Calculated properties

Task: estimate the r2SCAN meta-GGA result for Ni2TcHf3Sb3 (space group Imm2, #44).
Answer: enthalpy of formation -0.64 eV atom⁻¹

Q: What does r2SCAN+D4 give for Ti2O6Te (space group P2_1, #4)?
A: The volume per atom is 12.1 Å³/atom.

Task: estimate the r2SCAN+rVV10 result for TlCs2SbI6 (space group Fm-3m, #225).
Answer: enthalpy of formation -1.01 eV atom⁻¹

Q: What does r2SCAN meta-GGA give for TcTaHf (space group P4/nmm, #129) (remark: the magnetic order is undecided)?
A: The maximum on-site magnetic moment is 0.24 Bohr magnetons, the saturation magnetization is 0.00 T, the unsigned degree of spin polarisation at EF is 0.0 % and the energy of the lowest non-ferromagnetic order relative to the ferromagnetic state is -0.3 meV per magnetic atom.